When non-crystalline 78HfO₂·22ZrO₂ is calculated with r2SCAN+rVV10 (remark: a learned potential made the glass), the material density is 8.625 g cm⁻³, the elastic modulus is 154 GPa, the mean number of nearest neighbours around a cation is 6.57, the bond length (mean) is 2.119 angstrom and the ΔEf is -3.72 eV per atom. When non-crystalline As₄₀Se₆₀ is calculated with r2SCAN+rVV10 (remark: a learned potential made the glass), the material density is 4.395 g cm⁻³, the elastic modulus is 15.1 GPa, the average atomic coordination is 2.40, the bond length (mean) is 2.427 angstrom and the ΔEf is -0.0329 eV per atom. We ran r²SCAN on amorphous La54Y24Al22 oxynitride with 48% N (remark: a learned potential made the glass) and found that its zero-frequency dielectric constant is 26.4. When a-Co₅₀Fe₂₆B₂₄ is calculated with r²SCAN (remark: a learned potential made the glass), the material density is 7.893 g cm⁻³, the average atomic coordination is 12.1, the bond length (mean) is 2.405 angstrom and the ΔEf is -0.000573 eV per atom. We ran r2SCAN+D3 on amorphous As41S59 (remark: a learned potential made the glass) and found that its formation energy E_f is -0.0655 eV per atom. When non-crystalline Ge₅Si₂₈Te₄₅S₂₂ is calculated with r2SCAN with HSE06's shift (remark: a learned potential made the glass), the RI at 1550 nm is 2.722. When non-crystalline 48.4Ta₂O₅·41.3TiO₂·10.3La₂O₃ is calculated with r2SCAN with HSE06's shift (remark: a learned potential made the glass), the theoretical optical band gap (Tauc) is 4.40 eV and the RI at 633 nm is 2.157. When non-crystalline Al₀.₅₆Si₀.₂₉Zr₀.₁₅O₀.₉₈₉N₀.₄₈₇ is calculated with r2SCAN+rVV10 (remark: a learned potential made the glass), the material density is 3.423 g cm⁻³, the elastic modulus is 152 GPa, the mean number of nearest neighbours around a cation is 4.47, the bond length (mean) is 1.864 angstrom and the ΔEf is -2.52 eV per atom. When non-crystalline Ge₃₂Te₃₈Se₃₀ is calculated with r2SCAN+rVV10 (remark: a learned potential made the glass), the material density is 4.851 g cm⁻³, the elastic modulus is 19.0 GPa, the average atomic coordination is 2.69, the bond length (mean) is 2.534 angstrom and the ΔEf is -0.0525 eV per atom. We ran r²SCAN on non-crystalline Al₀.₄₇Y₀.₂₆Si₀.₁₄B₀.₁₃O₀.₉₂N₀.₄₃₃ (remark: a learned potential made the glass) and found that its zero-frequency dielectric constant is 11.4. We ran r2SCAN+rVV10 on amorphous Hf54Zr35Bi11 oxide (remark: a learned potential made the glass) and found that its material density is 8.075 g cm⁻³, its elastic modulus is 139 GPa, its mean number of nearest neighbours around a cation is 6.36, its bond length (mean) is 2.139 angstrom and its ΔEf is -3.47 eV per atom. When non-crystalline 32.7La₂O₃·63.9SiO₂·3.4Y₂O₃ is calculated with r²SCAN (remark: a learned potential made the glass), the formation energy E_f is -3.40 eV per atom. We ran r²SCAN on non-crystalline 57.6ZrO₂·37.7SiO₂·4.7Ta₂O₅ (remark: a learned potential made the glass) and found that its zero-frequency dielectric constant is 12.7. We ran r²SCAN on amorphous Si44Y28Mg20Al8 oxynitride with 17% N (remark: a learned potential made the glass) and found that its formation energy E_f is -2.857 eV per atom. We ran r2SCAN+rVV10 on amorphous Ta80Y14Zr6 oxide (remark: a learned potential made the glass) and found that its material density is 7.144 g cm⁻³, its elastic modulus is 89.4 GPa, its mean number of nearest neighbours around a cation is 5.89, its bond length (mean) is 2.032 angstrom and its ΔEf is -3.17 eV per atom. We ran r2SCAN+rVV10 on amorphous Sn60Ga25Zn15 oxide (remark: a learned potential made the glass) and found that its material density is 6.248 g cm⁻³, its elastic modulus is 121 GPa, its mean number of nearest neighbours around a cation is 5.48, its bond length (mean) is 2.030 angstrom and its ΔEf is -1.79 eV per atom. When non-crystalline Si₀.₅₆Zr₀.₂₃Sr₀.₁₆Mg₀.₀₅O₀.₆₄₈N₀.₇₆₁ is calculated with r2SCAN+rVV10 (remark: a learned potential made the glass), the material density is 3.823 g cm⁻³, the elastic modulus is 121 GPa, the mean number of nearest neighbours around a cation is 4.90, the bond length (mean) is 2.062 angstrom and the ΔEf is -2.14 eV per atom. We ran r2SCAN+rVV10 on non-crystalline 57.5Y₂O₃·42.5TiO₂ (remark: a learned potential made the glass) and found that its material density is 4.967 g cm⁻³, its elastic modulus is 124 GPa, its mean number of nearest neighbours around a cation is 6.36, its bond length (mean) is 2.220 angstrom and its ΔEf is -3.74 eV per atom. When non-crystalline Si₀.₆₅Ba₀.₃₅O₀.₅₉₈N₀.₇₀₂ is calculated with r2SCAN+rVV10 (remark: a learned potential made the glass), the material density is 4.038 g cm⁻³, the elastic modulus is 83.8 GPa, the mean number of nearest neighbours around a cation is 5.18, the bond length (mean) is 2.291 angstrom and the ΔEf is -2.06 eV per atom. When non-crystalline In₁₅Ge₁₃Te₇₂ is calculated with r2SCAN with HSE06's shift (remark: a learned potential made the glass), the RI at 1550 nm is 4.442. When non-crystalline 59SiO₂·31.7MgO·6La₂O₃·3.3K₂O is calculated with r²SCAN (remark: a learned potential made the glass), the zero-frequency dielectric constant is 7.41. When non-crystalline 49.1ZrO₂·13.8La₂O₃·25.2SiO₂·11.9Y₂O₃ is calculated with r2SCAN+rVV10 (remark: a learned potential made the glass), the material density is 5.139 g cm⁻³, the elastic modulus is 106 GPa, the mean number of nearest neighbours around a cation is 6.19, the bond length (mean) is 2.211 angstrom and the ΔEf is -3.61 eV per atom. When non-crystalline 50.4In₂O₃·49.6ZnO is calculated with r²SCAN (remark: a learned potential made the glass), the zero-frequency dielectric constant is 15.2. We ran r²SCAN on non-crystalline 37Al₂O₃·41.1HfO₂·21.9ZrO₂ (remark: a learned potential made the glass) and found that its zero-frequency dielectric constant is 14.2.